Pb4SSe3 [Pmm2] by LDA (remark: doubtful) → atomic volume 27 Å3/atom
monoclinic tantalum niobium sulfide TaNb3S8 [P2/m], (001) biaxial strain, ε = +1.5% by RPBE → DOS near E_F (about ±0.4 eV) 0.567 states/eV per atom
monoclinic indium gallium aluminum nitride In4Ga3AlN8 [Pm] by MACE-MPA-0 (machine-learned potential) → atomic volume 14 Å3/atom
orthorhombic LaNiAl2 intermetallic [Cmmm], (001) biaxial strain, ε = +1.5% by SevenNet-l3i5 (machine-learned potential) → atomic volume 21 Å3/atom
monoclinic scandium gallium aluminum oxide Sc2GaAlO6 [Cm], (100) biaxial strain, ε = +2.4% by PBEsol → first-shell O bond distance (max.) 2.190 Å, perpendicular strain ε_⊥ along the (100) normal -2.096 %
HfSSe [P3m1] by optB88-vdW (remark: without LO-TO splitting) → highest phonon wavenumber at q = 0 (without LO–TO splitting) 291 cm⁻¹
LaLuCO [R3m], +3% uniaxial strain along [0001] by HSEsol (remark: doubtful: the step to a band edge, which was taken from another method's bands, may not hold here) → theoretical minimum direct energy gap 0.858 eV
Sc2Nb2AuAg [P1], P1 order by PBE → crystal density 8.224 g/cm³, mean nearest-neighbour distance 2.851 Å, unit cell dimension a 6.228 Å, lattice parameter b 6.435 Å, c-axis length 6.947 Å
zirconium platinum sulfide ZrPtS4, two-dimensional crystal, uniaxial Δa/a_0 = +0.8%, with a the shortest lattice vector by PBEsol → theoretical minimum direct energy gap 1.017 eV
rhombohedral magnesium zinc hafnium oxide MgZnHf2O6 [R3] by r2SCAN+rVV10 → single-crystal elastic constant C33 242.3 GPa, single-crystal elastic constant C44 56.72 GPa, Poisson's ratio (Voigt–Reuss–Hill average) 0.324, speed of sound (longitudinal, polycrystalline) 5.758 km/s, polycrystalline shear wave velocity 2.939 km/s, Debye temperature Θ_D from the average sound velocity 435.6 K
double perovskite MgBa2TeO6 by PBEsol (remark: doubtful) → harmonic average of the effective mass of holes over crystal directions 1.190 mₑ
orthorhombic silver copper oxide AgCu3O2 [Cmce], uniaxial strain ∥ [100]: +2% by GLLB-SC → theoretical energy gap 1.0 eV
2H-SiC [P6_3mc], (0001) biaxial strain, ε = -0.75% by HSE06@PBE → theoretical minimum direct energy gap 5.187 eV [expt.: unstrained SiC (cubic, F-43m): smallest direct gap 6.0 eV (300 K)]
MoSeTe, two-dimensional crystal, uniaxial strain ε_yy = +1.5%, y in-plane and ⊥ shortest lattice vector by PBEsol (remark: doubtful) → conduction band minimum below the vacuum level 4.3 eV
hcp Ti, (0001) biaxial strain, ε = +1.5% by r2SCAN (remark: without LO-TO splitting) → highest phonon wavenumber at q = 0 (without LO–TO splitting) 183 cm⁻¹
monoclinic magnesium mercury selenide MgHg3Se4 [Pm] by PBEsol → E_f -0.4 eV atom⁻¹